Simulation summary

When Ba₂ScAsS₅O in I4mm, no. 107 is calculated with vdW-DF2 (remark: doubtful: the cell and its end members may not have kept one structure), the mixing energy relative to Ba₂ScAsO₆ and Ba₂ScAsS₆ in the Fm3̄m structure is 7.429 meV atom⁻¹.
When Ba₂ScAsS₂O₄ in I4/mmm, no. 139 is calculated with rVV10 (remark: doubtful: it includes the strain energy of another functional's geometry), the mixing energy relative to Ba₂ScAsO₆ and Ba₂ScAsS₆ in the Fm3̄m structure is 240.6 meV atom⁻¹.